Simulation summary

Formula, Symmetry, Theory, Result
(021) OsReSi2P surface, "Pbcn, no. 60", r²SCAN, work function Φ 4.76 eV
Hf2SbSe6, P-31m, r2SCAN+rVV10, density ρ 6.74 g/cc; formation energy with respect to competing phases 49 meV per atom; cohesion energy 4.66 eV atom⁻¹; density of states at the Fermi level 0.27 per eV per atom